compound, space group, theory, volume [Å³/atom]
Zn₃MgCd₂O₆, Cm, DFT (PBEsol), 13.1
Ni₃PdPtFe₅, P4mm, DFT (PBEsol), 11.9